DFT results

[r2SCAN] Cu5P (C2/m, monoclinic): electrons per atom (filled shells, Cu 3d) = 9.7, band centre from the Fermi level (filled shells, Cu 3d) = -3.38 eV, electrons per atom (filled shells, P 3p) = 4.1, band centre from the Fermi level (filled shells, P 3p) = -5.15 eV
[r2SCAN] CaMg3Ag2 (P63/mmc, hexagonal): nearest neighbours (Mg–Ag) = 2.81 Å, nearest neighbours (Mg–Mg) = 3.01 Å, nearest neighbours (Ca–Ag) = 3.25 Å